Calculated properties

| Crystal | Symmetry | Case | Functional | Remark | Result |
|---|---|---|---|---|---|
| monoclinic B2Cu2SSe3 | C2 | at 600 K | r²SCAN | - | lattice thermal conductivity 3.3 W/(m K); isotopically pure lattice thermal conductivity 3.4 W/(m K); lattice thermal conductivity in 100 nm grains 2.1 W/(m K); lattice thermal diffusivity 1.4 mm²/s; isochoric heat capacity 2.44 MJ/(m³ K); heat capacity weighted anharmonic linewidth percent of frequency 3.7 |
| HgZnSe2 | Cm | - | r2SCAN+rVV10 and r2SCAN | - | mean electronic permittivity 9.09 |
| trigonal F6Na2U | P-3 | - | r2SCAN+U | - | nearest neighbours (U–F) 2.22 Å; nearest neighbours (Na–F) 2.30 Å |
| cubic B6Ga3Ni20 | Fm-3m | - | r²SCAN | without LO-TO splitting | highest zone-center phonon 575 cm⁻¹ |